compound	theory	remark	density of states within about 0.2 eV of the Fermi energy [states/eV per atom]	avg. Fermi velocity vF [10⁵ m/s]	spin polarization near EF [%]	max. atomic spin moment ms [μB]
bcc plutonium	r²SCAN	not the ground state	3.244	2.365	72.83	5.492